Computed values

RbCuF3, (100) film, about 12 Å thick, with Cl for the outermost F by r2SCAN meta-GGA -> calculated bandgap energy 0.0 eV
CsRbGd2Se4 (space group P2/m) by HISS -> calculated bandgap energy 2.8 eV
RbI<sub>3</sub> (rubidium triiodide) (space group Pnma, #62) by HISS -> calculated bandgap energy 3.2 eV
Bi2AsS2 (space group C2/m), (010) surface, 6.1 Å film by HISS -> calculated bandgap energy 1.2 eV
CrTlO<sub>2</sub>Cl<sub>2</sub> (space group Pmm2, #25), two-dimensional structure, 2 layers by r2SCAN meta-GGA -> calculated bandgap energy 0.6 eV
Rh<sub>2</sub>Mg<sub>2</sub>Si (space group P4/mbm, #127) by HSE06 hybrid DFT -> calculated bandgap energy 0.0 eV
AlCuV, film, in (001) orientation,, about 8 Å thick, with Ag for the outermost Cu by DFT (PBEsol) -> calculated bandgap energy 0.0 eV
AlNiRu(001) (space group Cmcm, #63), 9.4 Å film by r2SCAN meta-GGA -> calculated bandgap energy 0.0 eV
rock-salt InAs (space group Fm-3m), (110) surface, 16.0 Å film by HSE06 hybrid DFT -> calculated bandgap energy 0.0 eV [experimental value: bulk InAs (cubic, F-43m): band gap = 0.36 eV (300 K)]
Sr2Pt4GeSb3 (space group P-4m2) by DFT (PBEsol) -> calculated bandgap energy 0.0 eV
RhPt2Ni2Al5, (110) film, about 8 Å thick (on the ordered crystal's own axes), with Ag for the outermost Pt by HSE06 hybrid DFT -> calculated bandgap energy 0.0 eV
U<sub>2</sub>N<sub>2</sub>Te(101) (space group I4/mmm, #139), 11.0 Å film by mBEEF -> calculated bandgap energy 0.0 eV